Simulation summary

With DD-PBE0 on HSE06 geometries, we obtain for a Mn substitutional on Ga adjacent to a Cd substitutional on Ga in gallium nitride (GaN) (charge +1, spin 1, about Cs symmetry, nucleus: Cd with 4 N at 2.15 to 2.28 Å, part of the defect, 3.24 Å from the atom with the most spin) a N↑ − N↓ in the atom's Voronoi cell of 0.005 electrons.
Calculations on vanadium in an interstitial position in Ge (at the measured lattice, charge +1, spin 2, about Td symmetry, nucleus: V with 10 Ge at 2.57 to 2.87 Å, part of the defect and with the most spin) with PBEsol on HSE06 geometries (remark: not a gapped ground state in this method) yield a N↑ − N↓ in the atom's Voronoi cell of 2.442 electrons.
With HSE06 hybrid DFT, we obtain for a Ti substitutional on Hf adjacent to a C substitutional on O in hafnium zirconium oxide (HfZrO4) (space group Pc) (polar orthorhombic phase, Hf and Zr in alternate (001) planes, charge -1, spin 1/2, on the O site with 2 Hf and 1 Zr at a mean 2.11 Å, about C1 symmetry, nucleus: Hf with 6 O at 2.04 to 2.27 Å and 1 C at 2.25 Å, 2.25 Å from the atom with the most spin) (remark: this charge is never the stable one) a N↑ − N↓ in the atom's Voronoi cell of 0.006 electrons and a d-orbital spin population in the atom's PAW sphere of 0.002 electrons.
With r2SCAN on HSE06 geometries, we obtain for Cd on Sn's site in rutile SnO2 (space group P42/mnm) (charge -1, spin 1/2, about C2h symmetry, nucleus: Sn with 6 O at 1.99 to 2.08 Å, 2.04 Å from the atom with the most spin, mean of 2 alike) a N↑ − N↓ in the atom's Voronoi cell of -0.002 electrons.
Calculations on a vanadium substitutional on Hf in monoclinic HfO2 (charge 0, spin 1/2, about C1 symmetry, nucleus: Hf with 7 O at 2.03 to 2.26 Å, 3.19 Å from the atom with the most spin) with DD-PBE0 on HSE06 geometries yield a N↑ − N↓ in the atom's Voronoi cell of 0.001 electrons.
With r2SCAN on HSE06 geometries, we obtain for a Ti substitutional on Ga adjacent to a Li substitutional on Ga in beta-Ga2O3 (charge +2, spin 3/2, on the Ga site with 4 O at a mean 1.84 Å and the Ga site with 6 O at a mean 2.00 Å, about Cs symmetry, nucleus: Ti with 6 O at 1.88 to 2.13 Å, part of the defect, 3.65 Å from the atom with the most spin) (remark: the ground state is unsure) a N↑ − N↓ in the atom's Voronoi cell of -0.002 electrons.
Calculations on a Tc substitutional on Zr in monoclinic ZrO2 (charge 0, spin 3/2, about C1 symmetry, nucleus: Tc with 6 O at 1.94 to 2.16 Å, part of the defect and with the most spin) with r2SCAN on HSE06 geometries yield a N↑ − N↓ in the atom's Voronoi cell of 2.382 electrons.
Calculations on a Cu substitutional on La in hexagonal La2O3 (charge +1, spin 1/2, about C1 symmetry, nucleus: Cu with 4 O at 1.84 to 1.88 Å and 2 La at 3.21 Å, part of the defect, 3.65 Å from the atom with the most spin) with HSE06 hybrid DFT (remark: a lower, rearranged state exists) yield a N↑ − N↓ in the atom's Voronoi cell of -0.002 electrons.
Calculations on Be on C's site next to a vacancy of C in C (space group Fd-3m) (charge -3, spin 1/2, about Cs symmetry, nucleus: C with 3 C at 1.49 to 1.52 Å, with the most spin, mean of 2 alike) with r2SCAN on HSE06 geometries yield a N↑ − N↓ in the atom's Voronoi cell of 0.334 electrons.
Calculations on an Y substitutional on Ge adjacent to a P substitutional on Ge in α-quartz GeO2 (charge +1, spin 1/2, about C1 symmetry, nucleus: P with 4 O at 1.49 to 1.56 Å, part of the defect, 3.65 Å from the atom with the most spin) with r2SCAN on HSE06 geometries (remark: a lower, rearranged state exists) yield a N↑ − N↓ in the atom's Voronoi cell of 0.000 electrons.
With PBEsol on HSE06 geometries, we obtain for H in an interstitial position adjacent to a Si substitutional on Ga in gallium arsenide (GaAs) (charge +1, spin 1/2, about C3v symmetry, nucleus: Ga with 4 As at 2.44 to 2.46 Å, 5.88 Å from the atom with the most spin, mean of 3 alike) (remark: this charge is never the stable one) a N↑ − N↓ in the atom's Voronoi cell of 0.014 electrons.
With HSE06 hybrid DFT, we obtain for Si on Al's site next to a vacancy of Al in alpha-Al2O3 (space group R-3c) (charge -1, spin 1/2, about C1 symmetry, nucleus: Si with 6 O at 1.75 to 1.88 Å, part of the defect, 7.92 Å from the atom with the most spin) a N↑ − N↓ in the atom's Voronoi cell of 0.000 electrons.